First-principles data

Crystal	Space group	System	Theory	Surface energy [J/m^2]
ScB2	I41/amd	(110) surface	r2SCAN	2.32